Calculated properties

Within PBE+D3(BJ), Pb2ZrGeO6 (I4mm, No. 107) (ordered, space group Amm2, 100% unlike pairs) is found to have a theoretical electronic band gap of 2.56 eV.
PdSb2 (C2/c, No. 15) (-2.4% (001) biaxial strain) was studied in WC, where its theoretical electronic band gap equals 0.00 eV. Experimentally, unstrained PdSb2 (Pa-3) has a band gap of 0 eV (a metal, no gap).
Al2PAs (R3m, No. 160) was studied in DFT (PBE), where its theoretical electronic band gap equals 1.42 eV.
Within DFT (PBEsol), NiCoAl (F-43m) (-1.5% biaxial strain in the (001) plane) is found to have a theoretical electronic band gap of 0.00 eV.
Within DFT (PBE), SnSi2Ge3 (I-4m2, No. 119) (+3% biaxial (001) strain at constant perpendicular cell length) is found to have a theoretical electronic band gap of 0.00 eV.
cubic Rb2SnBr6 was studied in DFT (PBEsol), where its theoretical electronic band gap equals 1.24 eV.
Within DFT (r2SCAN), FePt (P-6m2, No. 187) is found to have a theoretical electronic band gap of 0.00 eV. Measurements on FePt (P4/mmm) find a band gap of 0 eV (metallic, no gap).
Within DFT (PBEsol), Ti3Nb3Al2C4 (P-3m1, No. 164) (-1% (0001) biaxial strain) is found to have a theoretical electronic band gap of 0.00 eV.
Within HSE06@PBE, β-SnF2 (P212121, No. 19) (uniaxially strained by +1% along [100]) is found to have a theoretical electronic band gap of 4.24 eV.
Within DFT-LDA, BaAg2ZrTe4 (Cmm2, No. 35) is found to have a theoretical electronic band gap of 1.16 eV.
KLuHf2O6 (Amm2, No. 38) (under an applied pressure of 15 GPa) was studied in DFT (PBE), where its theoretical electronic band gap equals 4.24 eV.
Within DFT (PBE), Ag2NiSn (Pm, No. 6) (+2.25% (001) biaxial strain) is found to have a theoretical electronic band gap of 0.00 eV.